vdW-DF-C09 gives Al1 Cu1 Ru2 (P4/mmm, tetragonal) a formation energy of -0.11 eV/atom.

HSE06+D3 predicts that CS2 (P42/mnm) (+1.5% biaxial strain in the (001) plane) has a theoretical band gap of 4.13 eV.

DFT-PBEsol predicts that Fe2 Ni5 Pt1 (Cmmm, orthorhombic) (+0.5% (001) biaxial strain) has a lattice constant a of 7.175 Å, a lattice constant b of 7.178 Å, a lattice constant c of 3.522 Å, a density of 10.99 g/cm³, a mean distance to the nearest neighbour of 2.473 Å and a shortest distance from Ni to its first shell of neighbours of 2.440 Å.

DFT-PBEsol predicts that LiZrRhSn (F-43m) has a lattice constant a of 6.399 Å, a density of 8.108 g/cm³ and a mean distance to the nearest neighbour of 2.771 Å.

HSE06+D3 predicts that C8H20AuF6N4P (C2/m, monoclinic) has a theoretical band gap of 4.77 eV.

DFT (LDA) predicts that Co1 Pt3 (I4/mmm, tetragonal) has a magnetocrystalline anisotropy per volume (positive for an easy axis) of 8.941 MJ/m³, an orbital moment of the most magnetic element of 0.002 μB, a Poisson's ratio (Hill average) of 0.333, a longitudinal speed of sound in a polycrystal of 4.702 km/s, a transverse speed of sound in a polycrystal of 2.353 km/s and an elastic Debye temperature of 328.0 K. Experiment gives Co1 Pt3 (phase not stated) a magnetic anisotropy constant of 0.38 MJ/m³ (uniaxial perpendicular Ku, polycrystalline MBE film grown on silica at 300 C).

r2SCAN+SOC gives Bi3 Co1 La2 Rh4 (P-4m2, tetragonal) a net magnetic moment of 0.24 μB/atom.

revTPSS predicts that NaLa2TaO6 (P21/c) has a theoretical smallest direct gap of 4.238 eV.